First-principles data

With r2SCAN+rVV10//rev-vdW-DF2, we obtain for MoBr₂* + H* → MoBr* + HBr* on Mo/Si-terminated tetragonal MoSi₂(110) (remark: this method puts whole depositions too far uphill) a reaction energy relative to isolated adsorbed species, without coadsorbate interactions of 1.98 eV. With r2SCAN+rVV10//rev-vdW-DF2, we obtain for the reaction AlH(CH3)* → AlH* + CH3* on Al/Ru-terminated RuAl(110) (remark: this method puts whole depositions too far uphill; the slab's lower magnetic state isn't used) a reaction energy relative to isolated adsorbed species, without coadsorbate interactions of 0.67 eV. With rev-vdW-DF2, we obtain for the elementary step CH₂CHC* → CHCHC* + H* on the Al/Cu-terminated θ-CuAl₂(101) surface (remark: not checked against measurements) a reaction energy relative to isolated adsorbed species, without coadsorbate interactions of 0.11 eV. Calculations on the etch step (*Ge)2(*SiH)Ge• + Cl2(g) → (*Ge)2(*SiH)GeCl + Cl(g) (the dangling bond taking Cl from Cl2) on H-covered Si₀.₅Ge₀.₅(100) surface (2×1, 1 H on each dimer atom) (periodic slab with a lateral area of 1.22 nm²) with HSE06-D3(BJ)//r2SCAN+rVV10 with a ωB97M-V cluster correction (remark: not checked against measurements; one random arrangement of the alloy; other bonds change too; without the halogen atom's spin-orbit coupling) yield a reaction energy ΔEr (free reactants → free products) of -1.23 eV and a reaction energy before product desorption (relative to isolated reactants) of -2.84 eV. Calculations on the reaction Ir(cod)(Cp)* + H* → Ir(cod)* + CpH* on Ir(100) (cod: 1,5-cyclooctadiene) with optB88-vdW//rev-vdW-DF2 (remark: this method puts whole depositions too far uphill) yield a reaction energy relative to isolated adsorbed species, without coadsorbate interactions of -3.31 eV.